Simulation summary

Q: What does DFT (r2SCAN) give for Be on Al's site next to interstitial H in wurtzite AlN (P63mc) (charge 0)?
A: The mean Bader charge on 2 N atoms at 3.7 Å from the defect centre is -2.40 e and the QTAIM charge of a single Al atom 5.2 Å away from the defect centre is 2.40 e.

Task: estimate the RPBE//rev-vdW-DF2 result for the surface reaction RuH(PF<sub>3</sub>)<sub>2</sub>_ads → Ru(PF<sub>3</sub>)<sub>2</sub>_ads + H_ads on RuAl(110), Al/Ru termination (remark: the saddle has no imaginary mode on a rigid slab).
Answer: forward barrier E<sub>a</sub>,fwd, referenced to the adsorbed reactant 0.00 eV

Task: estimate the TASK on r2SCAN geometries result for Ca-doped InSb (F-43m, 4.5×10²⁰ cm⁻³, 3.12% of In sites substituted) (periodic dopant array, charge state q = 0, cell fixed to the undoped r2SCAN+rVV10 lattice, no SOC) (remark: not checked against measurements).
Answer: Fermi level position below the valence band maximum 0.185 eV and height of the conduction-band minimum (CBM) above the Fermi energy 0.683 eV

Q: What does rev-vdW-DF2//r2SCAN+rVV10 give for the ligand transfer F* + SiCl2(CH3)2 → Cl* + SiFCl(CH3)2, which hands Cl to a top Hf atom (originally bonded to 6 F) on (100)-oriented HfF<sub>4</sub> surface (surface unit cell of 1.52 nm²) (remark: r2SCAN+rVV10 missed its lab check on barriers; a more strongly bound state lies off this path)?
A: The overall energy barrier, desorption included (largest energy rise from any state to any later state) is 0.96 eV.

Task: estimate the hybrid DFT (HSE06) result for vacant O site in amorphous In–W oxide (In:W = 14:1) (averaged over 7 O sites, each coordinated by 4 In) (remark: a learned potential made the glass; not checked against measurements; the RPA puts such levels lower in energy; single trapped electrons weren't searched, and may be lower in hybrids; some of its traps are shallow in r2SCAN, and may ionise in a larger cell; leaves out sites that trap nothing; at some sites another trap is over 1 eV lower).
Answer: +2/0 transition level below the conduction band, with both charges kept at one site -0.23 eV

Q: What does transition-state theory with Eckart tunneling on PBE0-D3(BJ)//ωB97X-D3(BJ) give for the gas-phase formation of Ta(CH<sub>3</sub>S)I<sub>4</sub> and HI from TaI<sub>5</sub> and CH<sub>3</sub>SH by protonolysis (remark: the same calculation in ωB97M-V missed its lab check on rates)?
A: The log10 of the bimolecular rate constant in cm³/(molecule·s) at 100 °C (high-pressure limit) is -15.9, the log10 of the bimolecular rate constant in cm³/(molecule·s) at 200 °C (high-pressure limit) is -15.6, the log10 of the bimolecular rate constant in cm³/(molecule·s) at 300 °C (high-pressure limit) is -15.4 and the log10 of the bimolecular rate constant in cm³/(molecule·s) at 400 °C (high-pressure limit) is -15.2.

Task: estimate the rev-vdW-DF2 result for the band of the Si-O stretch of OH bonded to Si (mixed with the bend of OH bonded to Si; motion of the slab's own bonds; the lower in wavenumber of 2 such; one mode per cell) at the reacting site before the step O-MoCl4* + N2H4 → O-MoCl3(NHNH2)* + HCl (earlier: MoCl5 binds at O-H and loses Cl as HCl) on α-cristobalite SiO2(101) with 4.9 single silanols per nm² (1.6 nm² cell) (remark: such values missed their lab check in r2SCAN+rVV10).
Answer: harmonic vibrational frequency 887 cm^-1

Task: estimate the DFT (r2SCAN) result for indium substituting for hafnium near the interface of amorphous HfO<sub>2</sub> on amorphous InGaZn<sub>4</sub>O<sub>7</sub> (6.0 Å from interface 2 in a-HfO<sub>2</sub>, coordinated by 6 O) (remark: one site in one model; a metastable level in HSE06; involves a charge at which the stack's own anions bond to each other; the same calculation in HSE06 missed its lab check).
Answer: defect level (+1/0) above E<sub>V</sub> of a-InGaZn<sub>4</sub>O<sub>7</sub> 0.95 eV

Q: What does DFT (r2SCAN) give for the recoil ejection of Si from the surface of Br-Si(100)(2×1) with one Si-Br bond on each dimer atom (kick along the outward normal to Si, 4 Si-Si bonds to the surface, 3.31 Å below the highest atom, 1.18 nm² cell at 0 K) (remark: this method missed its lab check on differences between elements' cohesive energies)?
A: The ΔE for removal of neutral Si to infinity (all atoms frozen) is 8.83 eV.

Task: estimate the HISS + transition-state theory with a kT/h prefactor result for a Si DB with three O nearest neighbours near the interface of SiO<sub>2</sub>/4H-SiC, polar faces (4.6 Å into the amorphous SiO2 from interface 1, the Si face, (0001), of 4H-SiC against SiO2, total charge 0, reaction: Si-H + H2S → Si-SH + H2) (remark: one path at one site in one model; an end point may not be fully relaxed; the path dips below its end; the products have a lower arrangement; not checked against measurements).
Answer: decadic logarithm of the ZPVE-corrected rate constant of the reverse reaction in s⁻¹ at 125 °C -17.8 and decadic logarithm of the ZPVE-corrected rate constant of the reverse reaction in s⁻¹ at 400 °C -5.0

Q: What does r2SCAN on HSE06 geometries give for Si on In's site next to a vacancy of P in zinc-blende InP (F-43m) (charge +1, spin 1/2, about Cs symmetry, nucleus: Si with 3 P at 2.28 Å, part of the defect and with the most spin) (remark: the isotropic part lacks core polarization)?
A: The isotropic hyperfine constant a(²⁹Si) is -535 MHz and the axial spin-dipolar term b of the ²⁹Si A-tensor (A∥ = a<sub>iso</sub> + 2b) is -52.1 MHz.

Q: What does r2SCAN ΔSCF on r2SCAN+rVV10 geometries give for a Si atom (in Cl2Si; bonded to 2 Cl, and to 3 Pd of the surface) of reacted SiH2Cl2 (split into Cl2Si (on Pd) and 2 × H (on Pd)) on pristine Pd(111) (adsorbed at an areal density of 0.95/nm²) (remark: its lab check passed, but had no case like this; other products may be lower)?
A: The E<sub>B</sub>(Si 2p3/2) (E<sub>F</sub> = 0, calibrated to one experimental line) is 100.60 eV.

Q: What does RPBE on r2SCAN geometries give for rhenium diffusing by the vacancy mechanism in dimolybdenum carbide (Mo<sub>2</sub>C) (Pbcn) (Mo-site substitution plus Mo vacancy, a < c < b cell convention) (remark: not checked against measurements)?
A: The binding energy of the solute–vacancy pair (positive values mean binding) is 0.22 eV.

Task: estimate the r2SCAN+rVV10 result for a gain peak (mostly the O-H stretch of hydrogen-bonded OH bonded to two Hf; the higher in wavenumber of 2 such) in the infrared difference spectrum (after less before, reacting groups only, field normal to the surface, 20 cm-1 line width) of the step O-H* + MoF6 → O-MoF5* + HF on hydroxylated monoclinic HfO2(-111), with 2.3 terminal OH and 2.3 bridging OH per nm² (1.3 nm² cell) (remark: such values missed their lab check in r2SCAN+rVV10; other bonds also changed, which the equation doesn't show; the product may have lower forms).
Answer: harmonic vibrational frequency 3748 cm^-1

Task: estimate the hybrid DFT (HSE06) result for Re<sub>Hf</sub> in ordered Hf<sub>0.5</sub>Zr<sub>0.5</sub>O<sub>2</sub> (Cmmm) (Δμ<sub>i</sub> = 0 for all elements, relative to the elemental phases) (remark: a hybrid suits this metal reservoir poorly; not checked against measurements).
Answer: formation energy in the -1 charge state with the Fermi level at the valence band maximum 11.46 eV, formation energy in the -2 charge state with the Fermi level at the valence band maximum 16.48 eV and formation energy in the -3 charge state with the Fermi level at the valence band maximum 21.74 eV

Task: estimate the DFT (r2SCAN) result for Cd-doped InSb (F-43m, 2.3×10²⁰ cm⁻³, 1.56% of In sites substituted) (periodic dopant array, charge state q = 0, cell fixed to the undoped r2SCAN+rVV10 lattice, no SOC) (remark: not checked against measurements).
Answer: hole Fermi energy E<sub>v</sub> − E<sub>F</sub> of the undoped host at equal hole density in the rigid-band approximation 0.128 eV and rigid-band density of states at the Fermi level of the undoped host at the same hole concentration 2.7e+21 per eV per cm³